| formula | space group | theory | wavenumber of the lowest-lying optical phonon at the Brillouin zone centre (negative if imaginary) [1/cm] |
|---|---|---|---|
| GaNO4 | P3_121 | MACE-MPA-0 (machine-learned potential) | 71.04 |